Calculated properties

γ-tungsten oxide (W18O49), (001) biaxial strain, ε = +0.75% | MS-PBEl | density of electronic states g(E) within roughly 0.4 eV on either side of the Fermi level 0.187 states/eV per atom